First-principles data

Task: estimate the PET-MAD-S 1.6 (machine-learned potential) result for Mg3ZnAg2F10 (Cm).
Answer: bulk modulus 75 GPa

Q: What does r2SCAN give for trigonal BaV2F6 (P-31m) (remark: not the ground state)?
A: The largest spin moment on one atom is 2.437 μB.

Task: estimate the OFR2 result for a neutral In-on-Rh antisite in Y3Rh3In2 (P63/mcm) (32-atom cell).
Answer: density of states within about 0.4 eV of the Fermi level 0.645 states/eV per atom

Task: estimate the LDA result for a neutral H_i center in monoclinic PbAl2TiO6 (C2/c) (40-atom cell, from the pure elements) (remark: doubtful: it includes the strain energy of another functional's geometry).
Answer: defect formation energy 1.09 eV

Q: What does MS0 give for the (110) face of orthorhombic IrGe (Pnma) (9.0 Å film) (remark: doubtful: it includes the strain energy of another functional's geometry)?
A: The surface energy is 2.04 J/m2.

Q: What does PBEsol give for the (001) face of monoclinic MgZn2 (C2/c) (9.6 Å film)?
A: The density of states within about 0.2 eV of the Fermi level is 0.279 states/eV per atom.

Task: estimate the LDA result for orthorhombic BaZn2Si2O7 (Cmcm) (remark: doubtful: it includes the strain energy of another functional's geometry).
Answer: energy of formation -2.77 eV/atom

Task: estimate the r²SCAN+D3(BJ) result for the (100) face of orthorhombic Al3PAsSb (C222_1) (8.7 Å film).
Answer: work function 4.78 eV

Task: estimate the DSH result for trigonal Cd5ZnSe6 (P3m1).
Answer: computed widest gap near the Fermi level 1.800 eV and computed gap between filled and empty levels 1.800 eV

Q: What does r2SCAN give for an Au_Cu center in hexagonal Ti4CuGaN2 (P-6m2) (1 in 4)?
A: The density of states within about 0.4 eV of the Fermi level is 0.491 states/eV per atom.

Q: What does PBEsol give for a N_O center (site 5 of 7) in triclinic SrV2P4O14 (P-1) (1 in 28)?
A: The net spin moment of the cell is 7 μB and the largest spin moment on one atom is 1.598 μB.

Task: estimate the HSE06 result for the (100) face of orthorhombic KH2NiPO5 (Pmn2_1) (8.3 Å film).
Answer: ionization energy 6.72 eV

Task: estimate the r²SCAN+rVV10 result for a sheet of PdPS (Pbcn) (2 layers).
Answer: cleavage energy 0.48 J/m2

When AgInO2 (R-3m) is measured, the band gap is 1.9 eV (α, delafossite).
Q: What does LDA give for delafossite AgInO2?
A: The computed widest gap near the Fermi level is 0.262 eV and the computed gap between filled and empty levels is 0.262 eV.

Task: estimate the r2SCAN result for the (11-20) face of hexagonal LaIrZn (P-6m2) (4.3 Å film).
Answer: surface energy 0.89 J/m2

Task: estimate the MACE-MPA-0 (machine-learned potential) result for Hf2ZrTaSi2 (Fmm2).
Answer: lowest optical phonon at the zone centre (negative if imaginary) 70.89 cm⁻¹

Task: estimate the AM05 result for a Sb_Si center in tetragonal Mg2SnSiN4 (I-4) (under -1.5% of biaxial strain in the (001) plane, 1 in 4) (remark: doubtful: it includes the strain energy of another functional's geometry).
Answer: substitution energy 5.29 eV

Task: estimate the N12 result for a F_O center (3-fold site) in orthorhombic CuGeO3 (Pmma) (1 in 18) (remark: not the ground state; doubtful: the moment doesn't fit the electron count, so bands are partly filled on this k-mesh).
Answer: net spin moment of the cell 4.343 μB and largest spin moment on one atom 0.560 μB

Q: What does HSE06 give for monoclinic RuCoNi6Si8 (Pm)?
A: The density of states within about 0.4 eV of the Fermi level is 0.177 states/eV per atom.

Q: What does HSE06 give for cubic Fr2NaAlCl6 (Fm-3m) (remark: doubtful)?
A: The hole mass (harmonic mean over directions) is 2.067 m_e.

Task: estimate the MACE-MPA-0 (machine-learned potential) result for a neutral Sn vacancy (next to 6 As) in Sn2AsTe (P-3m1) (36-atom cell, from the pure elements).
Answer: defect formation energy 1.05 eV

Task: estimate the SOGGA result for a neutral In_As center (site 5 of 5) in trigonal In6NAs5 (P3m1) (36-atom cell, from the pure elements).
Answer: defect formation energy 1.99 eV

Task: estimate the HSEsol result for the (100) face of orthorhombic MgCd2Hg2S5 (Imm2) (8.2 Å film).
Answer: computed band gap 2.06 eV

Q: What does PBEsol give for Hf substituting for Zr (7-fold site) in Zr5Te4 (I4/m) (1 in 15)?
A: The density of states within about 0.4 eV of the Fermi level is 0.643 states/eV per atom.